{"compound": "orthorhombic Ca4MgTe4S", "space_group": "Immm, #71", "method": "PBEsol", "E_f [eV per atom]": -1.55}
{"compound": "tetragonal MgY2Sc", "space_group": "P4mm, #99", "system": "(110) surface plane, 7.4 Å film", "method": "PET-OMat-S (machine-learned potential)", "surface energy σ [J/m^2]": 0.85}
{"compound": "cubic CrFeSi", "space_group": "F-43m, #216", "system": "(110) surface plane, 16.8 Å film", "method": "r2SCAN", "⟨dNN⟩ [Å]": 2.266, "film thickness (nucleus to nucleus) [Å]": 14.93, "shortest interatomic distance [Å]": 2.188}
{"compound": "Y2PTe", "space_group": "P63/mmc", "method": "HSE06", "density of states N(E) averaged over approximately EF ± 0.2 eV [states/eV per atom]": 0.383}
{"compound": "hexagonal Y3MnAl3Ge2", "space_group": "P-62m, #189", "system": "(10-10) surface plane, 11.9 Å film", "method": "MS0", "remark": "not the ground state", "workfunction [eV]": 2.93}
{"compound": "LaYNi2O5", "space_group": "Pm", "method": "PBEsol", "volume [Å³/atom]": 12.0}
{"compound": "hexagonal Ti3Ir2In3", "space_group": "P-62m, #189", "system": "(10-10) surface plane, 19.0 Å film", "method": "PBEsol", "theoretical band-gap energy [eV]": 0.00}
{"compound": "cubic MgYNiCu", "space_group": "F-43m, #216", "system": "(110) surface plane, 4.6 Å film", "method": "HSE06", "remark": "doubtful: it includes the strain energy of another functional's geometry", "surface energy σ [J/m^2]": 0.97}
{"compound": "rhombohedral Sn7Ge2Si5", "space_group": "R3m, #160", "system": "substitutional Al on the Ge site (next to 1 Si and 3 Sn), 1 in 6", "method": "rev-vdW-DF2", "density of states N(E) averaged over approximately EF ± 0.4 eV [states/eV per atom]": 0.114}
{"compound": "monoclinic Ag2Al2SO3", "space_group": "C2, #5", "method": "PBEsol", "electron band mass [m_0]": 0.26}
{"compound": "tetragonal Mo8Cr", "space_group": "I4/mmm, #139", "system": "(100) surface plane, 9.3 Å film", "method": "r2SCAN", "density of states N(E) averaged over approximately EF ± 0.2 eV [states/eV per atom]": 0.791}
{"compound": "orthorhombic MgS", "space_group": "Pmmn, #59", "method": "evGW0@r2SCAN", "theoretical largest energy gap near the Fermi level [eV]": 5.316, "theoretical E_gap (HOMO-LUMO) [eV]": 5.316}